DFT (r2SCAN) run on TiFe3Co4 (Pmmm) finished: perceptual lightness L* = 80, CIE 1976 a* coordinate = 0.00, color parameter b* = 0.00, C* (CIELAB color) = 1
DFT (r2SCAN) run on Mg4ZnSn (R-3m, no. 166) finished: perceptual lightness L* = 72, CIE 1976 a* coordinate = -5, color parameter b* = -20, C* (CIELAB color) = 21
DFT (r2SCAN) run on Ca3Mg2In (P4/mmm, no. 123) finished: perceptual lightness L* = 83, CIE 1976 a* coordinate = -3, color parameter b* = 5, C* (CIELAB color) = 5
DFT (r2SCAN) run on Hf2TaNi9 (P4/mmm, no. 123) finished: perceptual lightness L* = 83, CIE 1976 a* coordinate = -1, color parameter b* = 2, C* (CIELAB color) = 2
DFT (r2SCAN) run on YZn10Al2 (Fmmm, no. 69) finished: perceptual lightness L* = 88, CIE 1976 a* coordinate = -1, color parameter b* = -2, C* (CIELAB color) = 2
DFT (r2SCAN) run on Pt8In2P (P4/mmm, no. 123) finished: perceptual lightness L* = 83, CIE 1976 a* coordinate = 0.00, color parameter b* = 2, C* (CIELAB color) = 2
DFT (r2SCAN) run on VRh2Cu (Fm-3m, no. 225) finished: perceptual lightness L* = 87, CIE 1976 a* coordinate = -3, color parameter b* = 0.00, C* (CIELAB color) = 3
DFT (r2SCAN) run on Co2ZnGa (P4/mmm) finished: perceptual lightness L* = 78, CIE 1976 a* coordinate = 0.00, color parameter b* = 4, C* (CIELAB color) = 4
DFT (r2SCAN) run on Pd12AgBi3 (P4/mmm, no. 123) finished: perceptual lightness L* = 86, CIE 1976 a* coordinate = -1, color parameter b* = 2, C* (CIELAB color) = 2
DFT (r2SCAN) run on Ca2Zn3GaAl4 (P-4m2, no. 115) finished: perceptual lightness L* = 81, CIE 1976 a* coordinate = 1, color parameter b* = -1, C* (CIELAB color) = 2
DFT (r2SCAN) run on Sc5Rh6Ga (Immm, no. 71) finished: perceptual lightness L* = 73, CIE 1976 a* coordinate = 5, color parameter b* = 13, C* (CIELAB color) = 14
DFT (r2SCAN) run on CaHfPd2 (P4/mmm, no. 123) finished: perceptual lightness L* = 76, CIE 1976 a* coordinate = 8, color parameter b* = 13, C* (CIELAB color) = 16